Task: estimate the DFT (r2SCAN) result for Y3NbO7 (space group C2221).
Answer: formation energy from the elements -3.6 eV per atom

Q: What does r2SCAN+rVV10 give for Pd$_{6}$Ge$_{2}$S (space group P-62m, no. 189)?
A: The formation energy from the elements is -0.4 eV per atom.

Task: estimate the DFT (r2SCAN) result for the Ba$_{3}$Sr$_{3}$ScInIr$_{2}$O$_{12}$(01-12) surface (space group R32, no. 155) (remark: may be polar).
Answer: surface energy σ 1.3 J/m²

Task: estimate the hybrid DFT (HSE06) result for NaCu$_{2}$SbSe$_{4}$ (space group I-42m, no. 121).
Answer: volume per atom 26 A^3/atom

When As2O3 (phase not stated) is measured, the density is 3.86 g/cm³ (printed as specific gravity) and the cohesive energy is 4.16 eV per atom (heats of formation).
Task: estimate the DFT (r2SCAN) result for As$_{2}$O$_{3}$ (space group R-3c, no. 167).
Answer: density 3.65 g/cc, energy above the convex hull of competing phases 66 meV per atom and cohesion energy 4.05 eV per atom

Q: What does DFT (r2SCAN) give for YAgCdF$_{6}$ (space group P-6, no. 174)?
A: The density is 6.25 g/cc, the energy above the convex hull of competing phases is 6 meV per atom and the cohesion energy is 4.54 eV per atom.

Q: What does DFT (r2SCAN) give for the TlAg$_{12}$Ga$_{5}$B$_{6}$O$_{24}$(301) surface (space group C2, no. 5)?
A: The surface energy σ is 0.6 J/m².

Task: estimate the DFT (r2SCAN) result for NiInRh2O6 (space group R3).
Answer: formation energy from the elements -1.1 eV per atom

Q: What does DFT (r2SCAN) give for La$_{2}$Zr$_{3}$Ru$_{2}$SnTe (space group P4/nmm, no. 129) (remark: the magnetic order is undecided)?
A: The highest magnetic moment on any atom is 0.26 Bohr magnetons, the net magnetization is 0.00 T, the absolute value of the spin polarization at E$_{F}$ is 0.00 % and the ferromagnetic stabilization energy relative to the lowest competing magnetic order is -4 meV per magnetic atom.

Task: estimate the r2SCANh result for L21 Ru$_{2}$TiSi.
Answer: formation energy from the elements -1.1 eV per atom

Task: estimate the DFT (r2SCAN) result for VOs (space group Pm-3m, no. 221).
Answer: density 14.69 g/cc, energy above the convex hull of competing phases 13 meV per atom, cohesion energy 6.72 eV per atom and electronic density of states at the Fermi level N(E$_{F}$) 0.76 per eV per atom

Task: estimate the DFT (r2SCAN) result for MgMn$_{8}$Al$_{5}$S (space group I4/mmm, no. 139).
Answer: volume per atom 15 A^3/atom

Task: estimate the r2SCAN+rVV10 result for ZnGa2SnN4 (space group Pmn21).
Answer: magnetization M 0.0 μB/atom

Task: estimate the r2SCAN+rVV10 result for the NaMgAl13Te20(1 0 -1) surface (space group P1).
Answer: surface energy σ 0.3 J/m²

Q: What does r2SCAN+rVV10 give for the GaAlSe$_{3}$(201) surface (space group Cc, no. 9)?
A: The surface energy σ is 0.6 J/m².

Q: What does HSE06 (on a learned potential's structures, which DFT didn't relax again where its forces were small, with any size correction from that potential's own relaxations, and in HSE06's lattice) give for BeB2O4 (space group R-3)?
A: The lowest barrier to long-range interstitial Cu migration with the HSE06 hybrid functional is 0.39 eV.